Computed values

r²SCAN predicts that ordered Mg0.8Zn0.2O (No. 71) ((010) plane strained biaxially by -2%) has a longest O–X distance (X = first-shell neighbor) of 2.137 Å and a strain component in the direction normal to (010) of 1.500 %. r²SCAN predicts that GaV3O8 (No. 8) (-2.4% uniaxial strain parallel to [010]) has a longest O–X distance (X = first-shell neighbor) of 2.247 Å and a strain averaged over the two transverse directions of 0.846 %. HSE predicts that HfSr2O4 (No. 55) ((001) plane strained biaxially by +1.5%) has a longest O–X distance (X = first-shell neighbor) of 2.163 Å and a strain component in the direction normal to (001) of -0.695 %. r²SCAN gives α-PbO2-type SnO2 ((001) plane strained biaxially by +1.6%) a longest O–X distance (X = first-shell neighbor) of 2.132 Å and a strain component in the direction normal to (001) of -1.310 %. r²SCAN gives MgZnO2 (Cmmm) (+0.75% biaxial strain in the (001) plane) a longest O–X distance (X = first-shell neighbor) of 2.013 Å and a strain component in the direction normal to (001) of -0.744 %. HSE predicts that ZnTeO4 (P2/c) (+3.6% biaxial strain in the (010) plane) has a longest O–X distance (X = first-shell neighbor) of 2.267 Å and a strain component in the direction normal to (010) of -3.011 %. HSE predicts that alpha-SrSiO3 (C2/c) (+0.8% biaxial strain in the (100) plane) has a longest O–X distance (X = first-shell neighbor) of 1.671 Å and a strain component in the direction normal to (100) of -0.605 %. r²SCAN predicts that Y6C2NO3 (No. 12) (under 6 GPa) has a longest O–X distance (X = first-shell neighbor) of 2.459 Å and a volume change of -3.678 %. r²SCAN predicts that α-V2Zn2O7 ((001) plane strained biaxially by +2%) has a longest O–X distance (X = first-shell neighbor) of 1.776 Å and a strain component in the direction normal to (001) of -1.677 %. r²SCAN predicts that BiPbO2F (No. 11) (-0.75% uniaxial strain parallel to [001]) has a longest O–X distance (X = first-shell neighbor) of 2.465 Å. r²SCAN gives ordered In1.25Ga0.25Al0.5O3 (No. 1) ((100) plane strained biaxially by +3%) (remark: doubtful: the result may have an error that comes from the set-up or the analysis) a longest O–X distance (X = first-shell neighbor) of 2.379 Å. r²SCAN predicts that BiO2 (No. 15) (+3% uniaxial strain parallel to [001]) has a longest O–X distance (X = first-shell neighbor) of 2.340 Å and a strain averaged over the two transverse directions of -0.217 %. r²SCAN gives Ca2V2O7 (P-1) (-1% biaxial strain in the (001) plane) a longest O–X distance (X = first-shell neighbor) of 1.873 Å and a strain component in the direction normal to (001) of 0.671 %. r²SCAN gives tialite (TiAl2O5) ((100) plane strained biaxially by +0.75%) a longest O–X distance (X = first-shell neighbor) of 2.159 Å and a strain component in the direction normal to (100) of -0.630 %. r²SCAN predicts that NbAlO4 (No. 13) ((100) plane strained biaxially by +2%) has a longest O–X distance (X = first-shell neighbor) of 2.154 Å and a strain component in the direction normal to (100) of -1.844 %. r2SCAN+D3(BJ) predicts that SnMgO3 (No. 11) ((001) plane strained biaxially by -3%) has a longest O–X distance (X = first-shell neighbor) of 2.143 Å and a strain component in the direction normal to (001) of 2.254 %.